| Crystal | Symmetry | Functional | Calculated energy gap [eV] |
|---|---|---|---|
| TiGaGe | Cmcm | r²SCAN | 0.00 |